First-principles data

At the r2SCAN+rVV10 level, an N atom (bonded to 2 N, and to Hf of the surface) of intact adsorbed benzotriazole on bare monoclinic HfO2(-111) (coverage 0.76 per nm²) (remark: at best metastable, as a reacted form is lower) shows a shortest bond length N-N of 1.31 Å, a longest bond length N-N of 1.32 Å, a bond length N-Hf (to the surface) of 2.53 Å and a height above the adsorbate-free surface's top heavy atom of 0.9 Å.